First-principles data

compound & symmetry & method & threshold energy for strong absorption (10 per micrometer) [eV] & spectral reflectance at 589 nm [%] & n(589 nm) & optical constant k at λ = 589 nm & n(193 nm) & optical constant k at λ = 193 nm \\
\hline
ordered In$_{0.2}$Al$_{0.8}$Sb & Imm2 & r²SCANh & 2.659 & 33.30 & 3.729 & 0.030 & 0.985 & 2.544 \\